Q: What does DFT-r2SCAN give for HfNi3 (space group Pm-3m) (on the lattice of HfIr3)?
A: The average Fermi velocity is 1.986 10⁵ m/s and the largest local magnetic moment (spin contribution) is 0.000 μ_B.